Simulation summary

With HSE06, we obtain for a B_{C}-N_{C} pair in C (Fd-3m, No. 227) (charge -1, spin 1/2, about Cs symmetry, nucleus: N with 2 C at 1.45 Å and 1 B at 1.52 Å, part of the defect, 2.0 Å from the atom with the most spin) a ¹⁴N HFC principal value Aii (lowest in magnitude) of 83.3 MHz, a ¹⁴N principal hyperfine coupling constant (middle by magnitude) of 83.5 MHz, a largest-magnitude principal value of the ¹⁴N hyperfine tensor of 120 MHz and a core-polarization contribution to the ¹⁴N isotropic hyperfine coupling constant of -11.1 MHz.